{"compound": "rutile GeO2", "system": "Ag substitutional on Ge (Ag_Ge), spin magnetic moments of 1 and 2 μB in charge states 0 and -1, respectively", "method": "r2SCAN", "generalized coordinate change ΔQ, charge states 0/-1 [amu^½ Å]": 1.02, "ΔR_max between charge states 0 and -1 [Å]": 0.08}
{"compound": "InP", "system": "Os substitutional on In (Os_In), spin magnetic moments of 0 and 1 μB in charge states +1 and 0, respectively", "method": "DD-r²SCAN", "generalized coordinate change ΔQ, charge states +1/0 [amu^½ Å]": 2.36, "ΔR_max between charge states +1 and 0 [Å]": 0.11}
{"compound": "4H-SiC", "space_group": "P63mc", "system": "pair made of a C-on-Si antisite defect and a Si monovacancy (C_Si–V_Si), Si(h) and Si(k) sites, total magnetization 2 μ_B (q = -2) and 1 μ_B (q = -3)", "method": "HSE06", "remark": "the spin is unsure", "generalized coordinate change ΔQ, charge states -2/-3 [amu^½ Å]": 0.68, "ΔR_max between charge states -2 and -3 [Å]": 0.07}
{"compound": "beta-Si3N4", "system": "pair made of a P substitutional on Si and an O interstitial (P_Si–O_i), spin-polarized, total moment 0 μB at charge state +1 and 1 μB at charge state 0, not the lowest-energy structure but a metastable one at charge state +1", "method": "DD-r²SCAN", "remark": "it has rearranged away from the named sites; the pair isn't bound at some charges", "generalized coordinate change ΔQ, charge states +1/0 [amu^½ Å]": 3.98, "ΔR_max between charge states +1 and 0 [Å]": 0.74}
{"compound": "baddeleyite-type HfO2", "system": "pair made of a W substitutional on Hf and an O monovacancy (W_Hf–V_O), O site with 4 Hf ligands, mean bond length 2.20 Å, net spin moment 2 μB when the charge is +2 and 1 μB when it is +1, metastable geometry at charge +2", "method": "DD-r²SCAN", "generalized coordinate change ΔQ, charge states +2/+1 [amu^½ Å]": 3.66, "ΔR_max between charge states +2 and +1 [Å]": 0.17}
{"compound": "m-ZrO2", "system": "Pt substitutional on Zr (Pt_Zr), spin-polarized, total moment 1 μB at charge state -3 and 0 μB at charge state -4, not the lowest-energy structure but a metastable one at charge state -4", "method": "DD-r²SCAN", "remark": "one charge is never the lowest (negative U); it has rearranged away from the named sites", "generalized coordinate change ΔQ, charge states -3/-4 [amu^½ Å]": 5.68, "ΔR_max between charge states -3 and -4 [Å]": 0.35}
{"compound": "h-BN", "system": "C substitutional on N (C_N), spin magnetic moments of 0 and 1 μB in charge states +1 and 0, respectively", "method": "DD-r²SCAN", "generalized coordinate change ΔQ, charge states +1/0 [amu^½ Å]": 0.58, "ΔR_max between charge states +1 and 0 [Å]": 0.04}
{"compound": "diamond cubic Si", "space_group": "Fd-3m", "system": "Al on Si's site next to Zn on Si's site, net spin 1 μB at charge 0 and 0 μB at charge -1", "method": "HISS", "generalized coordinate change ΔQ, charge states 0/-1 [amu^½ Å]": 1.30, "ΔR_max between charge states 0 and -1 [Å]": 0.08}
{"compound": "α-Al2O3", "space_group": "R-3c", "system": "Cu on Al's site, net spin 1 μB at charge -1 and 0 μB at charge -2", "method": "DD-r²SCAN", "generalized coordinate change ΔQ, charge states -1/-2 [amu^½ Å]": 3.65, "ΔR_max between charge states -1 and -2 [Å]": 0.41}
{"compound": "O vacancy close to the Si(001)/Si4O5N2 interface", "system": "interface 1, depth 4.7 Å into a-Si4O5N2, 2 silicon neighbors", "method": "HSE06", "remark": "one site in one model; one charge is only metastable; the defect moves or rebonds away from this site; its rebonding leaves an atom further out short of a bond; not converged with the cell's size; this method missed its lab check", "offset ΔQ of the potential energy minima in the configuration coordinate diagram, +2/+1 [amu^½ Å]": 3.3}
{"compound": "zinc-blende ZnS", "system": "S monovacancy (V_S), spin magnetic moments of 1 and 0 μB in charge states +1 and 0, respectively", "method": "r2SCAN", "remark": "one charge is never the lowest (negative U)", "generalized coordinate change ΔQ, charge states +1/0 [amu^½ Å]": 10.51, "ΔR_max between charge states +1 and 0 [Å]": 0.68}
{"compound": "an O vacancy near the interface of HfO2/SiO2 on Si(110)", "system": "0.3 Å into the amorphous SiO2 from interface 2, the first interface of SiO2 with HfO2, at a site bonded to 1 Hf + 1 Si", "method": "HSE06", "remark": "one site in one model; one charge is only metastable; includes a wider rearrangement of the stack; not converged with the cell's size; this method missed its lab check; includes rebonding", "offset ΔQ of the potential energy minima in the configuration coordinate diagram, +2/0 [amu^½ Å]": 25.6}
{"compound": "rutile TiO2", "space_group": "P42/mnm", "system": "Tc substitutional on Ti (Tc_Ti), spin magnetic moments of 0 and 1 μB in charge states +3 and +2, respectively", "method": "HSE06", "remark": "depends on the cell's size", "generalized coordinate change ΔQ, charge states +3/+2 [amu^½ Å]": 1.45, "ΔR_max between charge states +3 and +2 [Å]": 0.10}
{"compound": "Hf_In defect near the interface between amorphous HfO2 and the amorphous In2O3 beneath it", "system": "interface 1, depth 3.0 Å into a-In2O3, 6 oxygen neighbors", "method": "HSE06", "remark": "one site in one model; the glass itself may hold the carrier; includes a wider rearrangement of the stack; involves a charge at which the stack's own anions bond to each other; not converged with the cell's size; includes rebonding", "offset ΔQ of the potential energy minima in the configuration coordinate diagram, +3/+1 [amu^½ Å]": 26.3}
{"compound": "sinoite (Si2N2O)", "system": "O-on-N antisite defect (O_N), spin magnetic moments of 0 and 1 μB in charge states +1 and 0, respectively", "method": "HISS", "remark": "one charge is never the lowest (negative U)", "generalized coordinate change ΔQ, charge states +1/0 [amu^½ Å]": 5.29, "ΔR_max between charge states +1 and 0 [Å]": 0.91}
{"compound": "an As vacancy near the interface of pseudomorphic In0.5Ga0.5As on InP(001)", "system": "0.8 Å into the In0.5Ga0.5As from interface 1, at a site bonded to 1 Ga + 3 In", "method": "HSE06", "remark": "one site in one model; one charge is only metastable; this method missed its lab check", "offset ΔQ of the potential energy minima in the configuration coordinate diagram, +3/+1 [amu^½ Å]": 18.0}